Simulation summary

## gas-phase reaction ZrCp2Me2 + NH3 → ZrCp2Me(NH2) + CH4
CCSD(T)//PBE0-D3(BJ) results
remark: not checked against measurements; the barrier from the reactants' complex may be much higher
activation enthalpy at 298 K (one step, from separated reactants): 68.4 kJ/mol

## the gas-phase reaction Zr(OiPr)4 + H2O → Zr(OH)(OiPr)3 + iPrOH
PBE0-D3(BJ) results
remark: not checked against measurements; the saddle lies below the separated products; the reactants first form a complex; the barrier from the reactants' complex may be much higher
activation enthalpy at 298 K (one step, from separated reactants): -15.8 kJ/mol
activation entropy at 298 K and 1 bar (one step, from separated reactants): -195 J/(mol K)